{"compound": "ordered MoSe1.5Te0.5", "space_group": "P-6m2", "method": "rVV10", "lowest optical-branch frequency at the BZ center (negative for an imaginary mode) [cm^-1]": 15.81}